Calculated properties

Task: estimate the BEEF-vdW result for Fe7Co in R-3m.
Answer: heat of formation 0.0 eV atom⁻¹

Task: estimate the GGA-PBEsol result for Ni2Pd4Cu3Sn3 in P3m1.
Answer: heat of formation -0.3 eV atom⁻¹

Task: estimate the r²SCAN result for the scandium hafnium antimonide ScHfSb in P4/nmm.
Answer: heat of formation -0.8 eV atom⁻¹

Q: What does HSE06 give for MoRh intermetallic in Amm2 (remark: doubtful: it includes the strain energy of another functional's geometry)?
A: The heat of formation is -0.1 eV atom⁻¹.

Task: estimate the SCAN result for ZrCu4Cd intermetallic in F-43m (remark: doubtful: it includes the strain energy of another functional's geometry).
Answer: heat of formation -0.2 eV atom⁻¹

Task: estimate the PET-OMat-S (machine-learned potential) result for Ca2Ga6SiGe in Amm2.
Answer: heat of formation -0.3 eV atom⁻¹

Task: estimate the GGA-PBEsol result for the lutetium bismuth oxide LuBiO4 in I4_1/a.
Answer: heat of formation -2.0 eV atom⁻¹

Task: estimate the PBEsol+D3 result for the gold aluminum gallium selenide Au2AlGaSe4 in I222.
Answer: heat of formation -0.4 eV atom⁻¹

Q: What does PET-MAD-S 1.6 (machine-learned potential) give for AgInPb5 in P4/mmm?
A: The heat of formation is 0.1 eV atom⁻¹.

Q: What does r²SCAN give for the niobium chromium aluminum boride Nb3CrAl2B2 in P3m1?
A: The heat of formation is -0.3 eV atom⁻¹.

Q: What does GGA-PBEsol give for the tantalum thallium sulfide Ta3Tl2S6 in R32?
A: The heat of formation is -1.0 eV atom⁻¹.

Q: What does LDA give for SnCl2 in Fm-3m?
A: The heat of formation is -1.2 eV atom⁻¹.
Measurements on SnCl2 (phase not stated) find a formation enthalpy of -325.1 kJ/mol, or -1.123 eV/atom (298 K, marked uncertain).

Q: What does r²SCAN give for NbWIrCu intermetallic in Pmm2?
A: The heat of formation is -0.1 eV atom⁻¹.

Task: estimate the r2SCAN+rVV10 result for PbZnGe4N2 in P-6m2.
Answer: heat of formation 0.4 eV atom⁻¹

Q: What does GGA-PBEsol give for Bi2Li6SC4O16 in Fd-3?
A: The heat of formation is -1.6 eV atom⁻¹.

Task: estimate the GGA-PBEsol result for Zn3Sn2Se2Te3 in C2/m.
Answer: heat of formation -0.3 eV atom⁻¹